Computed values

Within HSE06@PBE, an atomically thin sheet of monoclinic In₅GaTe₂Se₄ (No. 8) (1 layer) (remark: doubtful) is found to have a conduction band minimum below the vacuum level of 4.2 eV.

Within DFT (PBE), an atomically thin sheet of SbN is found to have a conduction band minimum below the vacuum level of 3.1 eV.